## AgSbSe (Pnma, #62), [001] axis strained uniaxially by +0.8%
B3LYP results
remark: doubtful: the run may have ended in a false, metastable or unconverged electronic or spin state
calculated minimum direct band gap: 0.258 eV

## ytterbium scandium rhodium telluride YbScRh2Te2 (P-4m2, #115), biaxial ε_∥ = +0.5%, (001) plane
PET-OMat-S (machine-learned potential) results
V/N: 22 Å3/atom